With vdW-DF3-opt1, we obtain for V<sub>2</sub>CSn MAX phase an electronic density of states near the Fermi level (within about 0.4 eV) of 0.778 states/eV per atom. With PET-OMat-S (machine-learned potential), we obtain for RbKBa2P2 (space group P-4m2) (1 + 1 superlattice) a Hill shear modulus of 8.08 GPa, an E<sub>VRH</sub> of 21.75 GPa, a Poisson's ratio (Voigt–Reuss–Hill average) of 0.346, a polycrystalline P-wave velocity of 3.235 km s⁻¹, a transverse acoustic velocity v<sub>T</sub> in polycrystalline form of 1.570 km s⁻¹ and a Debye temperature (elastic) of 155.0 K. Calculations on BaNi2Ga (space group R-3m) with r2SCAN yield an average volume per atom of 21 Å3/atom. Calculations on LuScSe<sub>4</sub> (space group No. 99) ((1,1) superlattice) with r2SCAN yield a computed electronic band gap of 0.0 eV.